Simulation summary

DFT (r2SCAN) predicts that trigonal V2Au4C (space group No. 164) (spin-paired calculation) has a ρ of 14.59 g/cc, a cohesion energy of 4.65 eV atom⁻¹ and a density of states at the Fermi level of 0.445 per eV per atom.
DFT (r2SCAN) predicts that Pd3Al2 (space group Pnma) has a ρ of 8.67 g/cc, an energy above the convex hull of competing phases of 14 meV atom⁻¹, a cohesion energy of 4.75 eV atom⁻¹ and a density of states at the Fermi level of 0.32 per eV per atom.
DFT (r2SCAN) gives tetragonal Y4TiN5 (space group No. 79) a ρ of 5.75 g/cc, an energy above the convex hull of competing phases of 92 meV atom⁻¹, a cohesion energy of 6.38 eV atom⁻¹ and a density of states at the Fermi level of 0.17 per eV per atom.
DFT (r2SCAN) gives SrAg3As2 (space group R-3m) a ρ of 6.31 g/cc, an energy above the convex hull of competing phases of 107 meV atom⁻¹, a cohesion energy of 3.06 eV atom⁻¹ and a density of states at the Fermi level of 0.32 per eV per atom.
DFT (r2SCAN) gives Sr2TiO4 (space group Pbam) a ρ of 4.94 g/cc, an energy above the convex hull of competing phases of 153 meV atom⁻¹ and a cohesion energy of 5.99 eV atom⁻¹. Experiment gives Sr2TiO4 (I4/mmm) a density of 4.7 g/cm³.
r2SCAN+rVV10 gives cubic PtBiSb (space group No. 198) a ρ of 12.08 g/cc, an energy above the convex hull of competing phases of 10 meV atom⁻¹, a cohesion energy of 4.18 eV atom⁻¹ and a density of states at the Fermi level of 0.18 per eV per atom.
r2SCAN+rVV10 gives hexagonal Sr4Ca3Al5 (space group No. 194) a ρ of 2.68 g/cc, an energy above the convex hull of competing phases of 166 meV atom⁻¹, a cohesion energy of 2.83 eV atom⁻¹ and a density of states at the Fermi level of 0.58 per eV per atom.
DFT (r2SCAN) predicts that orthorhombic sodium tetrachlorogallate (NaGaCl4) (space group No. 19) has a ρ of 2.49 g/cc, an energy above the convex hull of competing phases of -61 meV atom⁻¹ and a cohesion energy of 3.16 eV atom⁻¹.
rev-vdW-DF2 predicts that tetragonal Ta5Te2 (space group No. 139) has a ρ of 13.03 g/cc, an energy above the convex hull of competing phases of 2 meV atom⁻¹ and a density of states at the Fermi level of 0.69 per eV per atom.
r2SCAN+U gives Ba16MnSc7Mo8O48 (space group Fm-3m) a ρ of 6.18 g/cc and an energy above the convex hull of competing phases of -2 meV atom⁻¹.
DFT (r2SCAN) predicts that monoclinic Pb8In15SbO40 (space group No. 8) has a ρ of 7.12 g/cc, an energy above the convex hull of competing phases of 66 meV atom⁻¹, a cohesion energy of 4.17 eV atom⁻¹ and a density of states at the Fermi level of 0.07 per eV per atom.
DFT (r2SCAN) gives Heusler Co2TaGa (spin-paired calculation) a ρ of 12.06 g/cc, a cohesion energy of 5.26 eV atom⁻¹ and a density of states at the Fermi level of 1.241 per eV per atom.